Relaxed structures from a DFT study of Al3Sc (Pm-3m); L12 structure, in uniaxial strain normal to (100)

They can include metastable forms, forms that only their symmetry keeps from distorting, and reference structures, such as a clean host or a free molecule. Many lattices were held, and may come from another functional.

The crystal (Al3Sc), relaxed in r2SCAN with its uniaxial tensile strain held at 1.2% and no other strain:
{"group": "P4/mmm", "cell": {"a": 4.083, "c": 4.132}, "sites": [["Al", "1c", 0.5, 0.5, 0], ["Al", "2e", 0, 0.5, 0.5], ["Sc", "1a", 0, 0, 0]]}

The crystal (Al3Sc), relaxed in r2SCAN with its uniaxial tensile strain held at 3% and no other strain:
{"group": "P4/mmm", "cell": {"a": 4.083, "c": 4.205}, "sites": [["Al", "1c", 0.5, 0.5, 0], ["Al", "2e", 0, 0.5, 0.5], ["Sc", "1a", 0, 0, 0]]}

The crystal (Al3Sc), relaxed in r2SCAN with its uniaxial tensile strain held at 6% and no other strain:
{"group": "P4/mmm", "cell": {"a": 4.083, "c": 4.328}, "sites": [["Al", "1c", 0.5, 0.5, 0], ["Al", "2e", 0, 0.5, 0.5], ["Sc", "1a", 0, 0, 0]]}

The crystal (Al3Sc), relaxed in r2SCAN with its uniaxial tensile strain held at 9% and no other strain:
{"group": "P4/mmm", "cell": {"a": 4.083, "c": 4.45}, "sites": [["Al", "1c", 0.5, 0.5, 0], ["Al", "2e", 0, 0.5, 0.5], ["Sc", "1a", 0, 0, 0]]}

The crystal (Al3Sc), relaxed in r2SCAN with its uniaxial tensile strain held at 12% and no other strain:
{"group": "P4/mmm", "cell": {"a": 4.083, "c": 4.573}, "sites": [["Al", "1c", 0.5, 0.5, 0], ["Al", "2e", 0, 0.5, 0.5], ["Sc", "1a", 0, 0, 0]]}

The crystal (Al3Sc), relaxed in r2SCAN with its uniaxial tensile strain held at 15% and no other strain:
{"group": "P4/mmm", "cell": {"a": 4.083, "c": 4.695}, "sites": [["Al", "1c", 0.5, 0.5, 0], ["Al", "2e", 0, 0.5, 0.5], ["Sc", "1a", 0, 0, 0]]}

The crystal (Al3Sc), relaxed in r2SCAN with its uniaxial tensile strain held at 18% and no other strain:
{"group": "P4/mmm", "cell": {"a": 4.083, "c": 4.818}, "sites": [["Al", "1c", 0.5, 0.5, 0], ["Al", "2e", 0, 0.5, 0.5], ["Sc", "1a", 0, 0, 0]]}

The crystal (Al3Sc), relaxed in r2SCAN with its uniaxial tensile strain held at 21% and no other strain:
{"group": "P4/mmm", "cell": {"a": 4.083, "c": 4.94}, "sites": [["Al", "1c", 0.5, 0.5, 0], ["Al", "2e", 0, 0.5, 0.5], ["Sc", "1a", 0, 0, 0]]}

The crystal (Al3Sc), relaxed in r2SCAN with its uniaxial tensile strain held at 24% and no other strain:
{"group": "P4/mmm", "cell": {"a": 4.083, "c": 5.063}, "sites": [["Al", "1c", 0.5, 0.5, 0], ["Al", "2e", 0, 0.5, 0.5], ["Sc", "1a", 0, 0, 0]]}

The crystal (Al3Sc), relaxed in r2SCAN with its uniaxial tensile strain held at 27% and no other strain:
{"group": "P4/mmm", "cell": {"a": 4.083, "c": 5.185}, "sites": [["Al", "1c", 0.5, 0.5, 0], ["Al", "2e", 0, 0.5, 0.5], ["Sc", "1a", 0, 0, 0]]}

The crystal (Al3Sc), relaxed in r2SCAN with its uniaxial tensile strain held at 30% and no other strain:
{"group": "P4/mmm", "cell": {"a": 4.083, "c": 5.308}, "sites": [["Al", "1c", 0.5, 0.5, 0], ["Al", "2e", 0, 0.5, 0.5], ["Sc", "1a", 0, 0, 0]]}

The crystal (Al3Sc), relaxed in r2SCAN with its uniaxial tensile strain held at 33% and no other strain:
{"group": "P4/mmm", "cell": {"a": 4.083, "c": 5.43}, "sites": [["Al", "1c", 0.5, 0.5, 0], ["Al", "2e", 0, 0.5, 0.5], ["Sc", "1a", 0, 0, 0]]}

The crystal (Al3Sc), relaxed in r2SCAN with its uniaxial tensile strain held at 36% and no other strain:
{"group": "P4/mmm", "cell": {"a": 4.083, "c": 5.553}, "sites": [["Al", "1c", 0.5, 0.5, 0], ["Al", "2e", 0, 0.5, 0.5], ["Sc", "1a", 0, 0, 0]]}

The crystal (Al3Sc), relaxed in PBEsol with its uniaxial tensile strain held at 1.2% and no other strain:
{"group": "P4/mmm", "cell": {"a": 4.073, "c": 4.121}, "sites": [["Al", "1c", 0.5, 0.5, 0], ["Al", "2e", 0, 0.5, 0.5], ["Sc", "1a", 0, 0, 0]]}

The crystal (Al3Sc), relaxed in PBEsol with its uniaxial tensile strain held at 3% and no other strain:
{"group": "P4/mmm", "cell": {"a": 4.073, "c": 4.195}, "sites": [["Al", "1c", 0.5, 0.5, 0], ["Al", "2e", 0, 0.5, 0.5], ["Sc", "1a", 0, 0, 0]]}

The crystal (Al3Sc), relaxed in PBEsol with its uniaxial tensile strain held at 6% and no other strain:
{"group": "P4/mmm", "cell": {"a": 4.073, "c": 4.317}, "sites": [["Al", "1c", 0.5, 0.5, 0], ["Al", "2e", 0, 0.5, 0.5], ["Sc", "1a", 0, 0, 0]]}

The crystal (Al3Sc), relaxed in PBEsol with its uniaxial tensile strain held at 9% and no other strain:
{"group": "P4/mmm", "cell": {"a": 4.073, "c": 4.439}, "sites": [["Al", "1c", 0.5, 0.5, 0], ["Al", "2e", 0, 0.5, 0.5], ["Sc", "1a", 0, 0, 0]]}

The crystal (Al3Sc), relaxed in PBEsol with its uniaxial tensile strain held at 12% and no other strain:
{"group": "P4/mmm", "cell": {"a": 4.073, "c": 4.561}, "sites": [["Al", "1c", 0.5, 0.5, 0], ["Al", "2e", 0, 0.5, 0.5], ["Sc", "1a", 0, 0, 0]]}

The crystal (Al3Sc), relaxed in PBEsol with its uniaxial tensile strain held at 15% and no other strain:
{"group": "P4/mmm", "cell": {"a": 4.073, "c": 4.684}, "sites": [["Al", "1c", 0.5, 0.5, 0], ["Al", "2e", 0, 0.5, 0.5], ["Sc", "1a", 0, 0, 0]]}

The crystal (Al3Sc), relaxed in PBEsol with its uniaxial tensile strain held at 18% and no other strain:
{"group": "P4/mmm", "cell": {"a": 4.073, "c": 4.806}, "sites": [["Al", "1c", 0.5, 0.5, 0], ["Al", "2e", 0, 0.5, 0.5], ["Sc", "1a", 0, 0, 0]]}

The crystal (Al3Sc), relaxed in PBEsol with its uniaxial tensile strain held at 21% and no other strain:
{"group": "P4/mmm", "cell": {"a": 4.073, "c": 4.928}, "sites": [["Al", "1c", 0.5, 0.5, 0], ["Al", "2e", 0, 0.5, 0.5], ["Sc", "1a", 0, 0, 0]]}

The crystal (Al3Sc), relaxed in PBEsol with its uniaxial tensile strain held at 24% and no other strain:
{"group": "P4/mmm", "cell": {"a": 4.073, "c": 5.05}, "sites": [["Al", "1c", 0.5, 0.5, 0], ["Al", "2e", 0, 0.5, 0.5], ["Sc", "1a", 0, 0, 0]]}

The crystal (Al3Sc), relaxed in PBEsol with its uniaxial tensile strain held at 27% and no other strain:
{"group": "P4/mmm", "cell": {"a": 4.073, "c": 5.172}, "sites": [["Al", "1c", 0.5, 0.5, 0], ["Al", "2e", 0, 0.5, 0.5], ["Sc", "1a", 0, 0, 0]]}

The crystal (Al3Sc), relaxed in PBEsol with its uniaxial tensile strain held at 30% and no other strain:
{"group": "P4/mmm", "cell": {"a": 4.073, "c": 5.294}, "sites": [["Al", "1c", 0.5, 0.5, 0], ["Al", "2e", 0, 0.5, 0.5], ["Sc", "1a", 0, 0, 0]]}

The crystal (Al3Sc), relaxed in PBEsol with its uniaxial tensile strain held at 33% and no other strain:
{"group": "P4/mmm", "cell": {"a": 4.073, "c": 5.417}, "sites": [["Al", "1c", 0.5, 0.5, 0], ["Al", "2e", 0, 0.5, 0.5], ["Sc", "1a", 0, 0, 0]]}

The crystal (Al3Sc), relaxed in PBEsol with its uniaxial tensile strain held at 36% and no other strain:
{"group": "P4/mmm", "cell": {"a": 4.073, "c": 5.539}, "sites": [["Al", "1c", 0.5, 0.5, 0], ["Al", "2e", 0, 0.5, 0.5], ["Sc", "1a", 0, 0, 0]]}

The crystal (Al3Sc), relaxed in RPBE with its uniaxial tensile strain held at 1.2% and no other strain:
{"group": "P4/mmm", "cell": {"a": 4.136, "c": 4.185}, "sites": [["Al", "1c", 0.5, 0.5, 0], ["Al", "2e", 0, 0.5, 0.5], ["Sc", "1a", 0, 0, 0]]}

The crystal (Al3Sc), relaxed in RPBE with its uniaxial tensile strain held at 3% and no other strain:
{"group": "P4/mmm", "cell": {"a": 4.136, "c": 4.26}, "sites": [["Al", "1c", 0.5, 0.5, 0], ["Al", "2e", 0, 0.5, 0.5], ["Sc", "1a", 0, 0, 0]]}

The crystal (Al3Sc), relaxed in RPBE with its uniaxial tensile strain held at 6% and no other strain:
{"group": "P4/mmm", "cell": {"a": 4.136, "c": 4.384}, "sites": [["Al", "1c", 0.5, 0.5, 0], ["Al", "2e", 0, 0.5, 0.5], ["Sc", "1a", 0, 0, 0]]}

The crystal (Al3Sc), relaxed in RPBE with its uniaxial tensile strain held at 9% and no other strain:
{"group": "P4/mmm", "cell": {"a": 4.136, "c": 4.508}, "sites": [["Al", "1c", 0.5, 0.5, 0], ["Al", "2e", 0, 0.5, 0.5], ["Sc", "1a", 0, 0, 0]]}

The crystal (Al3Sc), relaxed in RPBE with its uniaxial tensile strain held at 12% and no other strain:
{"group": "P4/mmm", "cell": {"a": 4.136, "c": 4.632}, "sites": [["Al", "1c", 0.5, 0.5, 0], ["Al", "2e", 0, 0.5, 0.5], ["Sc", "1a", 0, 0, 0]]}

The crystal (Al3Sc), relaxed in RPBE with its uniaxial tensile strain held at 15% and no other strain:
{"group": "P4/mmm", "cell": {"a": 4.136, "c": 4.756}, "sites": [["Al", "1c", 0.5, 0.5, 0], ["Al", "2e", 0, 0.5, 0.5], ["Sc", "1a", 0, 0, 0]]}

The crystal (Al3Sc), relaxed in RPBE with its uniaxial tensile strain held at 18% and no other strain:
{"group": "P4/mmm", "cell": {"a": 4.136, "c": 4.88}, "sites": [["Al", "1c", 0.5, 0.5, 0], ["Al", "2e", 0, 0.5, 0.5], ["Sc", "1a", 0, 0, 0]]}

The crystal (Al3Sc), relaxed in RPBE with its uniaxial tensile strain held at 21% and no other strain:
{"group": "P4/mmm", "cell": {"a": 4.136, "c": 5.004}, "sites": [["Al", "1c", 0.5, 0.5, 0], ["Al", "2e", 0, 0.5, 0.5], ["Sc", "1a", 0, 0, 0]]}

The crystal (Al3Sc), relaxed in RPBE with its uniaxial tensile strain held at 24% and no other strain:
{"group": "P4/mmm", "cell": {"a": 4.136, "c": 5.128}, "sites": [["Al", "1c", 0.5, 0.5, 0], ["Al", "2e", 0, 0.5, 0.5], ["Sc", "1a", 0, 0, 0]]}

The crystal (Al3Sc), relaxed in RPBE with its uniaxial tensile strain held at 27% and no other strain:
{"group": "P4/mmm", "cell": {"a": 4.136, "c": 5.252}, "sites": [["Al", "1c", 0.5, 0.5, 0], ["Al", "2e", 0, 0.5, 0.5], ["Sc", "1a", 0, 0, 0]]}

The crystal (Al3Sc), relaxed in RPBE with its uniaxial tensile strain held at 30% and no other strain:
{"group": "P4/mmm", "cell": {"a": 4.136, "c": 5.376}, "sites": [["Al", "1c", 0.5, 0.5, 0], ["Al", "2e", 0, 0.5, 0.5], ["Sc", "1a", 0, 0, 0]]}

The crystal (Al3Sc), relaxed in RPBE with its uniaxial tensile strain held at 33% and no other strain:
{"group": "P4/mmm", "cell": {"a": 4.136, "c": 5.501}, "sites": [["Al", "1c", 0.5, 0.5, 0], ["Al", "2e", 0, 0.5, 0.5], ["Sc", "1a", 0, 0, 0]]}

The crystal (Al3Sc), relaxed in RPBE with its uniaxial tensile strain held at 36% and no other strain:
{"group": "P4/mmm", "cell": {"a": 4.136, "c": 5.625}, "sites": [["Al", "1c", 0.5, 0.5, 0], ["Al", "2e", 0, 0.5, 0.5], ["Sc", "1a", 0, 0, 0]]}
